Calculated properties

formula & space group & theory & result \\
\hline
tetragonal Ho5O5Br3Cl2 & P4/nmm, #129 & r²SCAN+rVV10 & formation energy -3.4 eV per atom \\
stannite CuZn2GaSe4 & I-42m, #121 & r²SCAN+rVV10 & atomic volume 22 Å³ per atom \\
pyroxene-type BiGaO3 & - & r²SCAN+rVV10 & rigidity modulus 45 GPa; elastic modulus (E) 117 GPa \\
SmRh6InB2 & Fm-3m & r²SCAN+U & divalent-to-trivalent valence transition energy -2.10 eV per ion; relative volume decrease for the 2+ → 3+ valence transition 1.0 % \\